DFT results

Task: estimate the r2SCAN meta-GGA result for LaScAs2 (space group #166).
Answer: elastic constant C11 138 GPa, elastic constant C12 43.0 GPa, elastic constant C13 53.3 GPa, elastic constant C33 131 GPa, elastic constant C44 59.2 GPa and elastic constant C14 15.3 GPa

Q: What does r2SCAN meta-GGA give for BaSrCuO3 (space group #12)?
A: The elastic constant C46 is 3.2 GPa.

Q: What does r2SCAN+rVV10 give for N (space group #167)?
A: The elastic constant C11 is 4.8 GPa, the elastic constant C12 is 2.3 GPa, the elastic constant C13 is 2.5 GPa, the elastic constant C33 is 4.6 GPa, the elastic constant C44 is 1.6 GPa and the elastic constant C14 is 0.0 GPa.

Task: estimate the r2SCAN+U result for ferrosilite (FeSiO3) (space group #61).
Answer: elastic constant C11 154 GPa, elastic constant C12 62.8 GPa, elastic constant C13 39.3 GPa, elastic constant C22 195 GPa, elastic constant C23 84.8 GPa and elastic constant C33 139 GPa

Task: estimate the r2SCAN meta-GGA result for Sr2IrPdIn4 (space group #38).
Answer: elastic constant C11 93.9 GPa, elastic constant C12 65.8 GPa, elastic constant C13 31.2 GPa, elastic constant C22 108 GPa, elastic constant C23 37.9 GPa and elastic constant C33 65.9 GPa

Q: What does r2SCAN+rVV10 give for C6H12N2O2S (space group #2)?
A: The elastic constant C45 is 0.0 GPa, the elastic constant C46 is -0.7 GPa and the elastic constant C56 is -0.6 GPa.

Q: What does r2SCAN+U give for RbFeCl3 (space group #15)?
A: The elastic constant C46 is 0.0 GPa.

Q: What does r2SCAN+rVV10 give for Tl4SiS4 (space group #9)?
A: The elastic constant C46 is 2.5 GPa.

Task: estimate the r2SCAN meta-GGA result for La2B8O15 (space group P2/c).
Answer: elastic constant C44 103 GPa, elastic constant C55 146 GPa, elastic constant C66 145 GPa, elastic constant C15 3.4 GPa, elastic constant C25 12.8 GPa and elastic constant C35 -18.0 GPa

Q: What does r2SCAN meta-GGA give for Sc3Pd4Ge2Si2 (space group #71)?
A: The elastic constant C44 is 68.0 GPa, the elastic constant C55 is 63.0 GPa and the elastic constant C66 is 79.9 GPa.

Task: estimate the r2SCAN meta-GGA result for MgZr2Nb (space group #123).
Answer: elastic constant C11 117 GPa, elastic constant C12 83.3 GPa, elastic constant C13 60.9 GPa, elastic constant C33 84.6 GPa, elastic constant C44 45.4 GPa and elastic constant C66 46.8 GPa

Q: What does r2SCAN meta-GGA give for NbPdPt (space group #63)?
A: The elastic constant C44 is 75.4 GPa, the elastic constant C55 is 81.9 GPa and the elastic constant C66 is 87.2 GPa.

Task: estimate the r2SCAN+U result for MgCr3(SO4)6 (space group #146).
Answer: elastic constant C11 108 GPa, elastic constant C12 19.0 GPa, elastic constant C13 43.9 GPa, elastic constant C33 101 GPa, elastic constant C44 48.4 GPa and elastic constant C14 -8.3 GPa

Task: estimate the r2SCAN meta-GGA result for LaFeSi2 (space group #63).
Answer: elastic constant C44 77.3 GPa, elastic constant C55 80.9 GPa and elastic constant C66 81.4 GPa

Task: estimate the r2SCAN meta-GGA result for Pd6PtIn (space group C2/m).
Answer: elastic constant C44 70.0 GPa, elastic constant C55 42.3 GPa, elastic constant C66 83.7 GPa, elastic constant C15 -26.0 GPa, elastic constant C25 5.9 GPa and elastic constant C35 25.7 GPa

Q: What does r2SCAN meta-GGA give for ErCu(TeO3)2Br (space group P21/c)?
A: The elastic constant C11 is 156 GPa, the elastic constant C12 is 42.1 GPa, the elastic constant C13 is 28.4 GPa, the elastic constant C22 is 108 GPa, the elastic constant C23 is 33.9 GPa and the elastic constant C33 is 57.2 GPa.